interstitial O in amorphous InGaZnO4, at a site where it rests at charge 0 as a peroxide ion, with O bonded to In at 2.15 Å, Ga at 2.20 Å, In at 2.30 Å, and O bonded to Ga at 1.95 Å, Zn at 2.13 Å, Fermi level at the conduction band minimum, against ½O2
functional: r2SCAN
remark: a learned potential made the glass; not checked against measurements, and a related check on crystals missed; one site in one model; includes a lasting rearrangement of the glass
ΔE_f (charge -2): -0.48 eV

amorphous indium-gallium oxide (1:1 In:Ga), In atom (bonded to 7 O at 2.12 to 2.56 Å), pristine, quenched model 1
functional: r2SCAN with semicore states
remark: such values missed their lab check, which had only other elements; a learned potential made the glass
nuclear quadrupole interaction constant C_Q(¹¹⁵In): 104 MHz

Si (silicon) [Fd3̄m], cleavage along a (111) plane decorated with Cu interstitials, 1.95 Cu atoms/nm² (1 per 4 primitive surface cells), charge-neutral supercell, cleaved between atomic layers 2.36 Å apart
functional: r2SCAN
remark: not checked against measurements; may depend on the slab's thickness; less certain, as the guest may lift the face's reconstruction
change in relaxed cleavage energy per copper atom (energy of segregation from the crystal to the cleaved surface, negative means embrittlement): -1.02 eV
relaxed (W_sep − W_sep,pure)/W_sep,pure: -10.6 %
relaxed work of separation W_sep (both surfaces combined): 2.71 J m⁻²

gas-phase reaction CH3CHNH → CH3CN + H2
functional: PBE0-D3(BJ)
abs(ν_imag) at the TS: 2271 cm-1
C-H separation at the saddle point for the dissociating bond: 1.53 angstrom
N-H separation at the saddle point for the dissociating bond: 1.382 angstrom
TS distance of the nascent H–H bond: 1.108 angstrom